formula, space group, functional, remark, net magnetic moment μ [μB/atom]
rhombohedral K21Sm5Th3Sb16, R3, r²SCAN+rVV10, 4f moments left out, 0.00
hexagonal YPdSb, P6_3mc, r²SCAN, -, 0.00
tetragonal BaV2Sb2, P4/mbm, r²SCAN, -, 0.00
orthorhombic ZrV2O5, Pnma, r²SCAN+U, -, 0.00
monoclinic Ba2HfReN5, C2/m, r²SCAN, -, 0.00
orthorhombic SiNI, Pca2_1, r²SCAN, -, 0.00
CrO(PO4), Ama2, r²SCAN+U, -, 0.00
ZrSnS4, Pmn21, r²SCAN+rVV10, -, 0.00
triclinic Ca2PtGeP4, P-1, r²SCAN, -, 0.00
trigonal Bi2CrS4, P3, r²SCAN+rVV10, the magnetic order is undecided, 0.00
orthorhombic PrH3, Pnma, r²SCAN, 4f moments left out, 0.00
monoclinic La2MnIrN4, C2/m, r²SCAN, -, 0.00
orthorhombic Sc3GaN4, Pmn2_1, r²SCAN, -, 0.00
orthorhombic LaYSc2O6, Pmn2_1, r²SCAN, -, 0.00
trigonal NaLiAlGe, P-3m1, r²SCAN, -, 0.00
Y2Ti2Si3, P21/m, r²SCAN, -, 0.00
FeTa3N6, Amm2, r²SCAN, -, 0.00
Ag2HfGeO5, P21/c, r²SCAN, -, 0.00
orthorhombic TaPd2Se4, Pnnm, r²SCAN+rVV10, -, 0.00
orthorhombic Sc2SnO4, Immm, r²SCAN+rVV10, -, 0.00
orthorhombic YSbSe4, Pnma, HSE06+D3, -, 0.00
trigonal MgBeSe2, P3m1, r²SCAN+rVV10, -, 0.00
AgF3, P6122, r²SCAN, -, 0.00
NbVO5, Pmn21, r²SCAN, -, 0.00
trigonal YMn2Cu2As2Te2, P-3m1, r²SCAN, -, 0.00
triclinic YAu3O6, P-1, r²SCAN, the magnetic order is undecided, 0.04
hexagonal BaCaGe, P6_3/mmc, r²SCAN, -, 0.00
orthorhombic NiNb8Si2Te8, I222, r²SCAN+rVV10, -, 0.00
triclinic Na12Mg2W3O17, P-1, r²SCAN+rVV10, -, 0.00
trigonal CsFeMoO5, P3_121, r²SCAN, -, 0.00
tetragonal Mn3Zn2Ge5, P4/mmm, r²SCAN, the magnetic order is undecided, 0.24
Sr3WTe5, P2/m, r²SCAN, -, 0.00